Simulation summary

Compound, Symmetry, Case, Method, Remark, Result
orthorhombic disilicon dinitride oxide, -, "interstitial nickel diffusion, q = 0", HSE06, this method missed its lab check, migration energy along the [0 0 1] direction 0.61 eV
Ag2ZnSiS4, Pc, "N on S's site, site 2a at 0.61 0.13 0.01", r²SCAN with HSE06 band edges, further charges may be stable, (1-/2+) level relative to the valence band maximum 0.18 eV; (1-/2+) level's depth below the conduction band minimum 2.77 eV